Simulation summary

Ti3SnC4 in P-43m; LDA; hole effective mass (harmonic mean over directions): 1.670 m_0
BAlNP in R3m, #160; HSE06@PBE; calculated VBM–CBM gap: 1.55 eV
ordered InAs$_{0.5}$Sb$_{0.5}$ in R$\bar{3}$m, #166; r2SCAN+rVV10; average DOS within approximately ±0.2 eV of the Fermi level: 0.516 states/eV per atom; mean Fermi velocity ⟨v$_{F}$⟩: 7.781 10⁵ m/s
Co2Pd3Ni3Ge8 in Pm, -0.8% biaxial strain in the (100) plane; PBE; cell length a: 5.637 Å; unit cell dimension b: 3.423 Å; c lattice constant: 12.08 Å; ρ$_{calc}$: 8.505 g/cc; avg. NN distance r$_{NN}$: 2.400 Å; shortest Co nearest-neighbour distance: 2.385 Å
IrCu$_{7}$ in P4/mmm, #123; PBEsol; average DOS within approximately ±0.2 eV of the Fermi level: 0.466 states/eV per atom
rutile hafnium oxide; r²SCAN (remark: doubtful: it includes the strain energy of another functional's geometry); heat of formation: -3.76 eV per atom; vs measured: HfO2 (monoclinic, P21/c): formation enthalpy -1113 kJ/mol, or -3.8457 eV/atom (298 K)
ordered InAs$_{0.25}$P$_{0.75}$ in Cc, #9; PBE; heat of formation: -0.23 eV per atom
SiSn in F-43m; WC; calculated minimum direct energy gap: 0.613 eV